CdMgO6Zn4 (space group Cm, no. 8) was studied in r2SCAN meta-GGA (remark: doubtful: it includes the strain energy of another functional's geometry), where its mixing energy relative to MgZn2O3 and CdZn2O3 in the Cm structure equals -1.247 meV per atom.